Simulation summary

rev-vdW-DF2 run on MgHfZn (P4/nmm), (100) surface, 8.0 Å film finished: workfunction = 3.7 eV
HSE06 run on Fr₂MoOCl₅ (I4mm), neutral vacant oxygen site (Vac_O), 36-site supercell finished: calculated widest band gap in the vicinity of the Fermi level = 1.886 eV, calculated E_gap (HOMO-LUMO) = 1.886 eV, net μ_spin per cell = 6 Bohr magnetons, maximum local spin moment = 2.179 Bohr magnetons
r²SCAN run on Nb₄V₂CN₅ (P3m1), neutral interstitial oxygen (Oᵢ), relative to the pure elements, supercell of 48 atoms finished: formation energy = 3.6 eV
r²SCAN run on Rh₂Te (P31m), neutral tellurium-on-rhodium antisite defect (Te_Rh) (4-fold site), 27-site supercell (remark: doubtful: a label or description may not fit the structure that was computed) finished: density of states N(E) averaged over approximately EF ± 0.4 eV = 0.438 states/eV per atom
PET-OMAD-S (machine-learned potential) run on Sr2PdZn3Ga4 (C222), Sn substituting for Zn (5-fold site), 1 in 9 finished: substitution energy = -0.1 eV
M05-2X run on Hf4S3Se5 (P3m1) finished: calculated widest band gap in the vicinity of the Fermi level = 3.515 eV, calculated E_gap (HOMO-LUMO) = 3.515 eV
GGA-PBEsol run on IrRh₂Ni₅ (I4/mmm), indium-for-iridium substitution (In_Ir), 1 in every 4 substituted (remark: doubtful) finished: net μ_spin per cell = 12.78 Bohr magnetons
GGA-PBEsol run on GaAl₃Sb₄ (I4̄2m), germanium-for-aluminum substitution (Ge_Al) (site 1 of 3), 1 in every 12 substituted finished: calculated widest band gap in the vicinity of the Fermi level = 0.284 eV, calculated E_gap (HOMO-LUMO) = 0.000 eV
r²SCAN run on Co2Zn2Ga (P4/mbm) finished: average volume per atom = 13 Å³/atom
r²SCAN run on MnCoB₂ (Pmc2₁), neutral manganese-on-cobalt antisite defect (Mn_Co), 32-site supercell finished: average outward displacement of the defect's nearest neighbors = 0.033 Å, maximum host-atom displacement = 0.065 Å
r2SCAN+rVV10 run on CoPd5As (P4/mmm), neutral Pd-on-As antisite, 28-atom cell, from the pure elements (remark: doubtful: it includes the strain energy of another functional's geometry) finished: formation energy = 3.1 eV
WC run on tetragonal CsAgCl₂ finished: calculated smallest direct gap = 2.353 eV